Calculated properties

DFT (r2SCAN) gives Pt6B [C2/c] a G of 17 GPa and a tensile modulus of 49 GPa.